DFT results

* alpha-quartz O2Si (space group P3221, #154), defect pair of a carbon-for-oxygen substitution and a magnesium-for-silicon substitution (CO–MgSi), charge 0, spin 1, about C1 symmetry, nucleus: O with 2 Si at 1.62 Å, 2.97 Å from the atom with the most spin: HSE06 hybrid DFT (remark: the ground state is unsure) smallest-magnitude principal value of the ¹⁷O hyperfine tensor -7.19 MHz, intermediate-magnitude principal value of the ¹⁷O hyperfine tensor -7.55 MHz, largest-magnitude principal value of the ¹⁷O hyperfine tensor -10.4 MHz, core correction A_1c to the ¹⁷O Fermi-contact hyperfine coupling 0.59 MHz